Calculated properties

1. bare Co(0001), F atom (bonded to W, and to 2 Co of the surface) of intact adsorbed WF6, coverage 1.19 per nm²: r2SCAN+rVV10 (remark: partly dissociated, with a bond stretched by over 18%) F-W bond distance 2.22 angstrom, shortest adsorbate–surface F–Co distance 2.11 angstrom, d_max(F–Co_surf) 2.12 angstrom, z coordinate relative to the highest non-hydrogen atom of the slab without adsorbate 1.7 angstrom